First-principles data

r²SCAN+rVV10 gives the reaction O-H* + MoO2Cl2 → O-MoO2Cl* + HCl at a full inhibitor layer of trimethoxy(propyl)silane (bound by Si(nPr)(OMe)3 + H* → SiC5H13O2* + CH4O; 2.8 per nm²) on amorphous SiO2 film surface with an areal OH density of 4.1/nm² (slab cell with a surface area of 1.45 nm²) (remark: one patch of a glass that a learned potential made; the slab has a lower form) a d(H–Cl) of the reacting pair at the TS of 1.43 Å, a d(Mo–O) of the reacting pair at the TS of 2.05 Å, a d(O–H) of the reacting pair at the TS of 1.36 Å and a d(Mo–Cl) of the reacting pair at the TS of 2.88 Å.